DFT results

LiCr2IO6 in R3, #146
functional: PBEsol
total magnetic moment per atom: 0.0 μB per atom

VSn2S4Se2 in Cm, spins ferromagnetic
functional: r2SCAN+D3(BJ)
total magnetic moment per atom: 0.1 μB per atom

Ag4Co in Ibam
functional: HSE06
total magnetic moment per atom: 0.4 μB per atom

Fe4Pt3Pd in Pmmm, #47
functional: r2SCAN+rVV10
total magnetic moment per atom: 1.8 μB per atom

Fe2PtNi5 in Cmmm, #65
functional: PBEsol
total magnetic moment per atom: 1.2 μB per atom

MnFe2Al3 in Cmmm, #65, under an applied pressure of 6 GPa
functional: LDA
total magnetic moment per atom: 0.5 μB per atom

Mn6RuPd in Pm-3, #200, with the lattice vectors of V6RuPd
functional: OFR2
remark: doubtful
total magnetic moment per atom: 1.9 μB per atom

SrPdMnGe2 in I-4m2, #119
functional: MN15-L
total magnetic moment per atom: 0.8 μB per atom